Compound; Space group; Case; Functional; Remark; Result
Ba2AlNbO6 (barium aluminum niobate); Fm-3m, cubic; -; HSE06; doubtful; hole effective mass (harmonic mean over directions) 1.200 m₀
Pb2STe; Pmn21, orthorhombic; -; rVV10; without LO-TO splitting; maximum zone-center phonon frequency (no LO-TO splitting) 173 cm^-1
Ag2RuSc3; P4/mmm, tetragonal; +2% uniaxial deformation along [001]; HSE06; -; atomic volume 19.1 Å³/atom
Cl6CsPbTl; P312, trigonal; -1% (11-20) biaxial strain; HISS; -; theoretical electronic band gap 3.48 eV